Computed values

Formula  Case  Functional  Local moment μ(NH) (within atomic spheres, t = 91.62 fs) [μ_B]
initially bare β-Si3N4(10-10), then modified (added HF: 0.8 per nm²)  recoil ejection of NH from the surface, kick along the outward normal to the group NH as a whole, which has 2 N-Si bonds to the surface and whose N lies 2.06 Å below the highest atom, 1.32 nm² cell at 0 K, one trajectory after a recoil of 9.198 eV  r2SCAN molecular dynamics  1.27